First-principles data

the aqueous cleavage of the P-O bond of PO(OH)2-OPO(OH)2 (a cluster model of phosphosilicate glass) by HF, 3 further explicit waters, etchant at 1 mol/L, associative path
functional: B3LYP-D4/C-PCM
remark: this method missed its lab check
Gibbs energy rise at 25 °C (between the two points that set ωB97M-V's barrier): 96.6 kJ/mol

rutile TiO2, (111) film clamped to the lattice of IrO2, space group C2/m
functional: r2SCAN+rVV10
remark: not checked against measurements; its symmetry isn't settled
share of O in the valence band edge: 0.98
share of Ti in the conduction band edge: 0.96

MgO, Pb(Mg), lowest-energy structure taken separately for each charge
functional: DD-r2SCAN
remark: not checked against measurements
relaxation volume (charge +2, Fermi level at the valence band top): 12.3 Å³
relaxation volume (charge +2, Fermi level at the conduction band bottom): 33.0 Å³
slope of the formation energy with tensile biaxial strain in the (001) plane (charge +2, Fermi level at the valence band top): -194 meV/%
slope of the formation energy with tensile strain under uniaxial stress along [110] (charge +2, Fermi level at the valence band top): -91 meV/%

In-Ga-Zn oxide (amorphous, 5:1:3 metal atomic ratio), Zn atom (bonded to 4 O; 3.02 Å from the defect) at interstitial H (charge -1; as a hydroxyl; nearest metals Ga at 2.4 Å, Ga at 2.5 Å, In at 2.6 Å, Zn at 3.0 Å and In at 3.1 Å)
functional: r²SCAN
remark: such values missed their lab check; a learned potential made the glass; it may ionize in a larger cell; metals trap two of the electrons, and in HSE06 such forms are almost never as stable as charge +1; includes a lasting rearrangement of the glass
quadrupole coupling C_Q of ⁶⁷Zn: 34.0 MHz
field-gradient asymmetry η: 0.63